First-principles data

At the DFT (r2SCAN) level, a neutral Ga vacancy defect (VGa) (site 1 of 5) in Ga$_{5}$AlSb$_{6}$ (gallium aluminum antimonide) (P3m1, No. 156) (36-atom simulation cell) shows a largest spin moment on one atom of 0.123 μB.